DFT results

Calculations on vacant O site near the boundary between non-crystalline Al2O3 and non-crystalline SiO2 (2.6 Å into the amorphous Al2O3 from interface 1) with r2SCAN (remark: one site in one model; a nearby site is lower; a lower state of another sort isn't counted; a lower structure may be missing; the same calculation in HSE06 missed its lab check) yield a (+2/+1) charge transition level above the VBM of amorphous Al2O3 of 1.91 eV.